Calculated properties

PET-MAD-S 1.6+D3(BJ) (machine-learned potential) gives Al2S3 (R-3, #148) an energy relative to the I41md structure of -28.05 meV/atom.